MnFeIn4O8 in F-43m
functional: DFT (LDA)
remark: not the ground state; doubtful: it includes the strain energy of another functional's geometry
mixing energy relative to FeIn2O4 and MnIn2O4 in the Fd-3m structure: 2.715 meV atom⁻¹